First-principles data

At the HSE06 on r2SCAN geometries level, the metal atom (of those within 4 Å) whose 1s level changes most at interstitial H (charge +1) in a-In–Ga–Zn–O with cation ratio In:Ga:Zn = 3:1:2 (remark: such values missed their lab check; a learned potential made the glass; some sites aren't minima in HSE06; some sites include a lasting rearrangement of the glass) shows an absolute ⁷¹Ga C_Q (mean of 7 sites where that metal is Ga) of 17.5 MHz, a ⁷¹Ga nuclear quadrupole coupling constant C_Q (smallest absolute value, 7 sites with Ga in that position) of 8.6 MHz, a largest magnitude of the ⁷¹Ga quadrupole coupling constant C_Q over 7 sites where the metal is Ga of 27.6 MHz, a std. dev. (1σ) of abs(C_Q) for ⁷¹Ga over 7 sites where the atom is Ga of 6.9 MHz, a mean ⁷¹Ga NQCC magnitude C_Q, averaged over the 4 sites bonded to 4 O of 16.8 MHz and a mean ⁷¹Ga NQCC magnitude C_Q, averaged over the 3 sites bonded to 5 O of 18.4 MHz.
According to LAK on r2SCAN geometries, the nearest metal to an H on metal at an O vacancy holding one H (charge -1; with two electrons trapped on metals) in a-In–Ga–Zn–O with cation ratio In:Ga:Zn = 4:2:3 (remark: such values missed their lab check; a learned potential made the glass; some sites may ionize in a larger cell; some sites include a lasting rearrangement of the glass; most sites are probably less stable than at charge +1) has an absolute ⁷¹Ga C_Q (mean of 8 sites where that metal is Ga) of 22.5 MHz, a ⁷¹Ga nuclear quadrupole coupling constant C_Q (smallest absolute value, 8 sites with Ga in that position) of 15.4 MHz, a largest magnitude of the ⁷¹Ga quadrupole coupling constant C_Q over 8 sites where the metal is Ga of 30.3 MHz and a std. dev. (1σ) of abs(C_Q) for ⁷¹Ga over 8 sites where the atom is Ga of 5.6 MHz.
At the LAK on r2SCAN geometries level, the nearest metal to an H on metal at an O vacancy holding one H (charge -1; with two electrons trapped on metals) in amorphous Ga<sub>2</sub>O<sub>3</sub> (a-Ga<sub>2</sub>O<sub>3</sub>) (remark: such values missed their lab check; a learned potential made the glass; some sites aren't minima in HSE06; some sites include a lasting rearrangement of the glass) shows an absolute ⁷¹Ga C_Q (mean of 24 sites where that metal is Ga) of 25.2 MHz, a ⁷¹Ga nuclear quadrupole coupling constant C_Q (smallest absolute value, 24 sites with Ga in that position) of 11.4 MHz, a largest magnitude of the ⁷¹Ga quadrupole coupling constant C_Q over 24 sites where the metal is Ga of 47.4 MHz, a std. dev. (1σ) of abs(C_Q) for ⁷¹Ga over 24 sites where the atom is Ga of 9.1 MHz, an average magnitude of ⁷¹Ga C_Q in GaO_3H_1 environments (7 sites) of 23.6 MHz and an average magnitude of ⁷¹Ga C_Q in GaO_4H_1 environments (16 sites) of 25.6 MHz.
At the HSE06 on r2SCAN geometries level, a metal with a share of the trapped electrons at an O vacancy (charge 0) in a-In–Ga–Zn–O with cation ratio In:Ga:Zn = 1:3:6 (remark: such values missed their lab check; a learned potential made the glass; some sites may ionize in a larger cell; some sites include a lasting rearrangement of the glass) shows a largest magnitude of the ⁷¹Ga quadrupole coupling constant C_Q over 31 sites where the metal is Ga of 58.2 MHz and a std. dev. (1σ) of abs(C_Q) for ⁷¹Ga over 31 sites where the atom is Ga of 9.8 MHz.
According to r2SCAN meta-GGA, the nearest metal to an H on metal at interstitial H (charge -1) in amorphous Ga-Zn oxide (Ga:Zn = 5:1) (remark: such values missed their lab check; a learned potential made the glass; some sites include a lasting rearrangement of the glass; most sites probably have a lower form) has a largest magnitude of the ⁷¹Ga quadrupole coupling constant C_Q over 26 sites where the metal is Ga of 35.5 MHz, a std. dev. (1σ) of abs(C_Q) for ⁷¹Ga over 26 sites where the atom is Ga of 7.4 MHz, an average magnitude of ⁷¹Ga C_Q in GaO_3H_1 environments (11 sites) of 21.6 MHz and an average magnitude of ⁷¹Ga C_Q in GaO_4H_1 environments (13 sites) of 22.7 MHz.
According to r2SCAN meta-GGA, a metal with a share of the trapped electrons at interstitial H (charge -1; with two electrons trapped on metals) in a-In–Ga–Zn–O with cation ratio In:Ga:Zn = 1:3:2 (remark: such values missed their lab check; a learned potential made the glass; some sites include a lasting rearrangement of the glass; most sites are probably less stable than at charge +1) has a largest magnitude of the ⁷¹Ga quadrupole coupling constant C_Q over 20 sites where the metal is Ga of 41.3 MHz and a std. dev. (1σ) of abs(C_Q) for ⁷¹Ga over 20 sites where the atom is Ga of 8.0 MHz.
At the LAK on r2SCAN geometries level, a metal with a share of the trapped electrons at an O vacancy holding one H (charge -1; with two electrons trapped on metals) in a-In–Ga–Zn–O with cation ratio In:Ga:Zn = 2:1:2 (remark: such values missed their lab check; a learned potential made the glass; most sites may ionize in a larger cell; some sites aren't minima in HSE06; some sites include a lasting rearrangement of the glass; most sites are probably less stable than at charge +1) shows an absolute ⁷¹Ga C_Q (mean of 8 sites where that metal is Ga) of 25.5 MHz, a ⁷¹Ga nuclear quadrupole coupling constant C_Q (smallest absolute value, 8 sites with Ga in that position) of 16.8 MHz, a largest magnitude of the ⁷¹Ga quadrupole coupling constant C_Q over 8 sites where the metal is Ga of 29.7 MHz and a std. dev. (1σ) of abs(C_Q) for ⁷¹Ga over 8 sites where the atom is Ga of 4.5 MHz.
At the r2SCAN meta-GGA level, the nearest metal to an H on metal at an O vacancy holding one H (charge -1; with two electrons trapped on metals) in amorphous Ga-Zn-O with Ga:Zn = 1:2 (remark: such values missed their lab check; a learned potential made the glass; some sites may ionize in a larger cell; some sites include a lasting rearrangement of the glass; most sites are probably less stable than at charge +1) shows a largest magnitude of the ⁷¹Ga quadrupole coupling constant C_Q over 10 sites where the metal is Ga of 28.5 MHz and a std. dev. (1σ) of abs(C_Q) for ⁷¹Ga over 10 sites where the atom is Ga of 6.3 MHz.